Simulation summary

## Ga on Al's site near the interface of Al2O3 on cation-terminated In0.5Ga0.5As(001), 6.0 Å into the amorphous Al2O3 from interface 2, the lower cation-terminated (001) face of In0.5Ga0.5As against Al2O3, at a site bonded to 5 O
HISS results
remark: one site in one model; shallow levels aren't counted
stable charge across the gap of In0.5Ga0.5As: 0.00 e